BaHfS3 in P4mm, in the SrHfS3 lattice by TPSS => calculated bandgap energy 0.71 eV
GaB5As6 in Pmm2 by HSE06@PBE => calculated bandgap energy 1.04 eV
Hf2GeNbO8 in Pmm2 by DFT (PBEsol) => calculated bandgap energy 0.00 eV
TaNbO5 in P2/m, +2.4% (001) biaxial strain, out-of-plane dimension fixed by HSE06@PBE => calculated bandgap energy 4.41 eV
LiICl2 in R-3m, P = 4.5 GPa by GW (G0W0@LDA) => calculated bandgap energy 2.90 eV
In4TeSeS2 in P3m1 by PBE+D3 => calculated bandgap energy 0.19 eV
ordered ZnS0.5Se0.5 in Cm by HSE06@PBE => calculated bandgap energy 2.65 eV
Ge2N2O in Cmc21, in the Ti2N2O lattice by hybrid DFT (HSE06) => calculated bandgap energy 2.73 eV